## Sr2Mg5Ga3 [Amm2]
r2SCAN results
remark: doubtful: the cell and its end members may not have kept one structure
energy of mixing from SrGa4 and SrMg4 in the I4/mmm structure: -116.3 meV/atom